Computed values

At the DFT-r2SCAN level, Tc2FeAl3 (Pmmm) shows a theoretical density of 6.66 g cm⁻³, an energy relative to competing phases of 149 meV/atom, a cohesive energy of 4.95 eV atom⁻¹ and a Fermi-level density of states of 0.54 per eV per atom.

At the DFT-r2SCAN level, Sr3NpO6 (R-3) shows a theoretical density of 5.71 g cm⁻³, an energy relative to competing phases of -36 meV/atom and a cohesive energy of 5.94 eV atom⁻¹.

According to DFT-r2SCAN, ErCrF6 (Fm-3m) has a theoretical density of 4.18 g cm⁻³ and an energy relative to competing phases of 44 meV/atom.

At the DFT-r2SCAN level, MgMnN2 (R-3m) shows a theoretical density of 4.92 g cm⁻³, an energy relative to competing phases of -170 meV/atom and a cohesive energy of 4.48 eV atom⁻¹.

At the DFT-r2SCAN level, Y12Ni6Pb (Im-3) shows a theoretical density of 5.82 g cm⁻³, an energy relative to competing phases of -8 meV/atom, a cohesive energy of 4.59 eV atom⁻¹ and a Fermi-level density of states of 0.85 per eV per atom.

At the DFT-r2SCAN level, Fe3CoB4 (Pm) shows a theoretical density of 7.03 g cm⁻³, an energy relative to competing phases of 30 meV/atom, a cohesive energy of 5.66 eV atom⁻¹ and a Fermi-level density of states of 0.41 per eV per atom.

According to DFT-r2SCAN, SmRhSn (P-62m) has a theoretical density of 9.50 g cm⁻³, an energy relative to competing phases of -76 meV/atom and a Fermi-level density of states of 0.80 per eV per atom.

According to r2SCAN+rVV10, In2SnBi2 (P-1) has a theoretical density of 8.55 g cm⁻³, an energy relative to competing phases of 71 meV/atom, a cohesive energy of 2.73 eV atom⁻¹ and a Fermi-level density of states of 0.43 per eV per atom.

At the r2SCAN0 level, CuRhTe4 (P2/m) shows a theoretical density of 7.29 g cm⁻³ and an energy relative to competing phases of 15 meV/atom.

At the DFT-r2SCAN level, Mg3Al2Se6 (R3) shows a theoretical density of 3.42 g cm⁻³, an energy relative to competing phases of 39 meV/atom and a cohesive energy of 3.74 eV atom⁻¹.

At the r2SCAN+U level, BaCr2O4 (Pmmn) shows a theoretical density of 5.37 g cm⁻³ and an energy relative to competing phases of -64 meV/atom. In the lab, BaCr2O4 (orthorhombic) shows a density of 4.9 g/cm³.

At the r2SCAN+rVV10 level, ScRuGe (P-62m) shows a theoretical density of 7.58 g cm⁻³, an energy relative to competing phases of -124 meV/atom, a cohesive energy of 5.85 eV atom⁻¹ and a Fermi-level density of states of 0.27 per eV per atom.

According to DFT-r2SCAN, PbSnSe2 (R-3m) has a theoretical density of 7.07 g cm⁻³, an energy relative to competing phases of 27 meV/atom and a cohesive energy of 3.31 eV atom⁻¹.

According to DFT-r2SCAN, Lu2Co2Cl (P63/mmc) has a theoretical density of 8.32 g cm⁻³, an energy relative to competing phases of 83 meV/atom, a cohesive energy of 4.65 eV atom⁻¹ and a Fermi-level density of states of 0.49 per eV per atom.

At the DFT-r2SCAN level, GaHf3N2 (R3m) shows a theoretical density of 12.31 g cm⁻³, an energy relative to competing phases of 168 meV/atom, a cohesive energy of 6.56 eV atom⁻¹ and a Fermi-level density of states of 0.38 per eV per atom.

According to r2SCAN+U, ordered Ba0.5Sr0.5TiO3 (P4/mmm) has a theoretical density of 5.60 g cm⁻³ and an energy relative to competing phases of 3 meV/atom.